Computed values

compound & space group & method & result & experiment \\
\hline
Cr$_4$WF$_{12}$ & I4/mmm & r2SCAN+U & spontaneous magnetization 0.82 T & - \\
FeNi$_3$ & Pmmn & r2SCAN meta-GGA & spontaneous magnetization 1.38 T; DOS spin polarization at E$_F$ -61 % & FeNi3 (Pm-3m): saturation magnetisation = 1.265 T (300 K) \\
V$_4$Ru$_5$Cu & P4/mmm & r2SCAN meta-GGA & spontaneous magnetization 0.092 T; DOS spin polarization at E$_F$ 40 % & - \\
Rb$_2$Cu(H$_2$P$_2$O$_7$)$_2$·2H$_2$O & P-1 & r2SCAN+U & spontaneous magnetization 0.031 T & - \\
YCrO4 & P21/c & r2SCAN+U & spontaneous magnetization 0.16 T & - \\
EuSbO$_4$ & P2$_1$/c & r2SCAN meta-GGA & spontaneous magnetization 0.90 T & - \\
Li$_2$PdNpO$_6$ & R3 & r2SCAN meta-GGA & spontaneous magnetization 0.11 T & - \\
CrFe2Zn & Cmmm & r2SCAN meta-GGA & spontaneous magnetization 1.12 T; DOS spin polarization at E$_F$ 4 % & - \\
MnIr$_2$Ga$_4$ & R-3m & r2SCAN meta-GGA & spontaneous magnetization 0.38 T; DOS spin polarization at E$_F$ -28 % & - \\
KAgPuCl$_5$ & C2/c & r2SCAN+rVV10 & spontaneous magnetization 0.25 T & - \\
CoPtAsO$_6$ & P-31c & r2SCAN+U & spontaneous magnetization 0.50 T; DOS spin polarization at E$_F$ -96 % & - \\
BaCa$_2$F$_7$ & C2/m & r2SCAN meta-GGA & spontaneous magnetization 0.082 T & - \\
Cs$_2$Bi$_2$PaS$_6$ & C2/m & r2SCAN+rVV10 & spontaneous magnetization 0.033 T & - \\
Ba4Fe3O10 & I4/mmm & r2SCAN+U & spontaneous magnetization 0.61 T; DOS spin polarization at E$_F$ 97 % & - \\
LaYAg2 & P4/mmm & r2SCAN meta-GGA & spontaneous magnetization 0.013 T; DOS spin polarization at E$_F$ 10 % & - \\
CaFeSi$_4$O$_{10}$ & P4/ncc & r2SCAN+U & spontaneous magnetization 0.22 T & - \\
K$_2$CrPu$_3$O$_{12}$ & Cm & r2SCAN+U & spontaneous magnetization 0.30 T & - \\
LiPuZrS$_4$ & Imma & r2SCAN meta-GGA & spontaneous magnetization 0.35 T; DOS spin polarization at E$_F$ 90 % & - \\
Fe$_7$Co & Cmmm & r2SCAN meta-GGA & spontaneous magnetization 2.56 T; DOS spin polarization at E$_F$ -60 % & - \\
Sr$_3$In & Immm & r2SCAN meta-GGA & spontaneous magnetization 0.087 T; DOS spin polarization at E$_F$ 23 % & - \\
Gd$_2$Ag & I4/mmm & r2SCAN meta-GGA & spontaneous magnetization 2.28 T; DOS spin polarization at E$_F$ -12 % & - \\
UVSe$_3$ & Pnma & r2SCAN meta-GGA & spontaneous magnetization 0.52 T & - \\
Sc2Ni3Pt3 & Pmmm & r2SCAN meta-GGA & spontaneous magnetization 0.13 T; DOS spin polarization at E$_F$ -69 % & - \\
La2ZnRuO6 & R-3 & r2SCAN meta-GGA & spontaneous magnetization 0.19 T & - \\